Simulation summary

Compound; Space group; Theory; Remark; Result
Sb2Te5; C2/m, monoclinic; rVV10; -; bulk modulus 16 GPa
Ba2FeAgO6; Fm-3m, cubic; PBEsol+DMFT; not the ground state; "largest lasting moment of a d shell in the paramagnet 3.145 μB; largest instantaneous moment of a d shell 3.381 μB"
Ti2Al; P63/mmc, hexagonal; PET-OMAD-S (machine-learned potential); -; "shear modulus (Hill average) 59.26 GPa; Young's modulus (Hill average) 149.9 GPa; elastic constant C11 193.2 GPa; elastic constant C12 100.5 GPa; elastic constant C13 38.07 GPa; elastic constant C33 219.4 GPa"
Ba4Hf3PbO12; P4/mmm, tetragonal; AM05; -; calculated band gap 1.14 eV